{"compound": "rhombohedral Y4AgBiS8", "space_group": "No. 160", "system": "p-type transport", "method": "r2SCAN + SOC", "largest ratio of power factor to scattering time at 300 K [×10¹⁰ W/(m K² s)]": 9.9, "largest ratio of power factor to scattering time at 600 K [×10¹⁰ W/(m K² s)]": 19, "largest ratio of power factor to scattering time at 900 K [×10¹⁰ W/(m K² s)]": 23}
{"compound": "cubic Ba2MnTeO6", "space_group": "No. 225", "method": "r2SCAN+U", "isochoric specific heat capacity (298 K) [J/(g K)]": 0.369}
{"compound": "Te2SO7", "space_group": "Pmn21", "method": "DFT-r2SCAN", "square root of the 1D mean-square displacement of O at 0 K [pm]": 6.4, "square root of the 1D mean-square displacement of O at 300 K [pm]": 12.5, "square root of the 1D mean-square displacement of S at 0 K [pm]": 4.5, "square root of the 1D mean-square displacement of S at 300 K [pm]": 10.4, "square root of the 1D mean-square displacement of Te at 0 K [pm]": 3.6, "square root of the 1D mean-square displacement of Te at 300 K [pm]": 9.7}
{"compound": "MnRhAs", "space_group": "P-62m", "method": "DFT-r2SCAN", "thermal expansion coefficient along the a axis at 300 K [ppm/K]": 11.9, "axial thermal expansivity (1/b)(db/dT) at 300 K [ppm/K]": 11.9, "αc(300 K) [ppm/K]": 17.1}
{"compound": "hexagonal GST", "space_group": "No. 164", "system": "electron carriers", "method": "r2SCAN + SOC", "remark": "The undoped crystal's own electrons and holes change the coefficient by 10 μV/K or more up to 10¹⁹ per cm³ at 300 K, up to 10²⁰ at 600 K and up to 10²¹ at 900 K, and the second set's often at heavier doping and lower temperature too. Those values, of which some even have their sign reversed, hang on the gap, and on giving electrons and holes the same relaxation time. r2SCAN usually makes a gap too narrow. HSE06 gives these bands a gap of 0.09 eV", "Seebeck coefficient S at T = 600 K and doping concentration 1e+18 cm⁻³ [μV/K]": 16, "Seebeck coefficient S at T = 600 K and doping concentration 1e+19 cm⁻³ [μV/K]": 1, "Seebeck coefficient S at T = 600 K and doping concentration 1e+20 cm⁻³ [μV/K]": -116, "Seebeck coefficient S at T = 600 K and doping concentration 1e+21 cm⁻³ [μV/K]": -78}
{"compound": "rhombohedral KLi6TaO6", "space_group": "No. 166", "system": "temp. 600 K", "method": "DFT-r2SCAN", "cubic force at classical thermal amplitudes (% of harmonic)": 29, "4ph percentage of the scattering rate of heat-carrying modes": 17, "percentage of lattice thermal conductivity from wave-like tunnelling": 21}
{"compound": "CuInZrSeS2", "space_group": "Cmcm", "method": "r2SCAN + SOC", "remark": "The undoped crystal's own electrons and holes change the coefficient by 10 μV/K or more up to 10¹⁸ per cm³ at 600 K and up to 10¹⁹ at 900 K, and the second set's often at heavier doping and lower temperature too. Those values hang on the gap, and on giving electrons and holes the same relaxation time. r2SCAN usually makes a gap too narrow. HSE06 gives these bands a gap of 1.06 eV", "intrinsic Seebeck coefficient at 300 K with DOS scattering [μV/K]": 328, "intrinsic Seebeck coefficient at 600 K with DOS scattering [μV/K]": 138, "intrinsic Seebeck coefficient at 900 K with DOS scattering [μV/K]": 73}
{"compound": "monoclinic Sn(BF4)2 (stannous fluoroborate)", "space_group": "No. 12", "system": "p-type transport", "method": "HSE06 + SOC", "Seebeck coefficient S at T = 600 K and doping concentration 1e+18 cm⁻³ [μV/K]": 752, "Seebeck coefficient S at T = 600 K and doping concentration 1e+19 cm⁻³ [μV/K]": 554, "Seebeck coefficient S at T = 600 K and doping concentration 1e+20 cm⁻³ [μV/K]": 356, "Seebeck coefficient S at T = 600 K and doping concentration 1e+21 cm⁻³ [μV/K]": 161}
{"compound": "orthorhombic Ca2PdO4", "space_group": "No. 55", "method": "DFT-r2SCAN", "ΔHf [eV per atom]": -2.14}
{"compound": "PbGe(PO4)2", "space_group": "C2/c", "method": "DFT-r2SCAN", "maximum polar-mode LO frequency ωLO [cm^-1]": 1220}
{"compound": "monoclinic Ba2Mg2As3", "space_group": "No. 12", "method": "r2SCAN+rVV10", "ΔHf [eV per atom]": -1.19}
{"compound": "PbTi2O5", "space_group": "Pmmn", "method": "DFT-r2SCAN", "vibrational contribution to the free energy at 50 K [meV per atom]": 65, "vibrational contribution to the free energy at 100 K [meV per atom]": 62, "vibrational contribution to the free energy at 200 K [meV per atom]": 51, "vibrational contribution to the free energy at 298 K [meV per atom]": 32, "vibrational contribution to the free energy at 600 K [meV per atom]": -63, "vibrational contribution to the free energy at 1000 K [meV per atom]": -245}
{"compound": "orthorhombic BaZn2O3", "space_group": "No. 71", "system": "electron carriers", "method": "HSE06 + SOC", "largest ratio of power factor to scattering time at 300 K [×10¹⁰ W/(m K² s)]": 2.3, "largest ratio of power factor to scattering time at 600 K [×10¹⁰ W/(m K² s)]": 6.4, "largest ratio of power factor to scattering time at 900 K [×10¹⁰ W/(m K² s)]": 12}
{"compound": "orthorhombic NbO2I", "space_group": "No. 62", "system": "temp. 600 K", "method": "r2SCAN+rVV10", "lattice thermal conductivity [W/m·K]": 4.2, "isotopically pure lattice thermal conductivity [W/m·K]": 4.2, "κL at 100 nm grain size [W/m·K]": 3.5, "thermal diffusivity due to phonons [mm²/s]": 2.1, "isochoric volumetric heat capacity [MJ/(m³ K)]": 2.01, "anharmonic phonon linewidth as a percentage of phonon frequency (weighted by heat capacity)": 3.7}
{"compound": "monoclinic SrP3", "space_group": "No. 12", "method": "DFT-r2SCAN", "average on-site IFC (Sr) [N/m]": 67, "average on-site IFC (P) [N/m]": 169}
{"compound": "Cd2OS", "space_group": "Cmc21", "method": "r2SCAN + SOC", "remark": "The undoped crystal's own electrons and holes change the coefficient by 10 μV/K or more up to 10¹⁸ per cm³ at 600 K and up to 10¹⁹ at 900 K, and the second set's often at heavier doping and lower temperature too. Those values, of which some even have their sign reversed, hang on the gap, and on giving electrons and holes the same relaxation time. r2SCAN usually makes a gap too narrow. HSE06 gives these bands a gap of 1.06 eV", "intrinsic a-axis conductivity per unit relaxation time (σa/τ) at T = 300 K [×10¹⁸ per Ω m s]": 0.00033, "intrinsic a-axis conductivity per unit relaxation time (σa/τ) at T = 600 K [×10¹⁸ per Ω m s]": 0.089, "intrinsic a-axis conductivity per unit relaxation time (σa/τ) at T = 900 K [×10¹⁸ per Ω m s]": 0.68, "intrinsic b-axis conductivity per unit relaxation time (σb/τ) at T = 300 K [×10¹⁸ per Ω m s]": 0.00023, "intrinsic b-axis conductivity per unit relaxation time (σb/τ) at T = 600 K [×10¹⁸ per Ω m s]": 0.062, "intrinsic b-axis conductivity per unit relaxation time (σb/τ) at T = 900 K [×10¹⁸ per Ω m s]": 0.48}